DFT results

When Al3C3U (P6_3/mmc) is calculated with r²SCAN, the elastic constant C11 is 342 GPa, the elastic constant C12 is 90.7 GPa, the elastic constant C13 is 85.5 GPa, the elastic constant C33 is 324 GPa and the elastic constant C44 is 143 GPa.